1. trigonal TaV₃Zr₄C₄N₄ in P3m1: SevenNet-l3i5 (machine-learned potential) bulk modulus B0 245 GPa
2. chalcopyrite CdGeAs2 in I-42d: SevenNet-0 (machine-learned potential) bulk modulus B0 49 GPa [expt.: bulk modulus 69.7 GPa]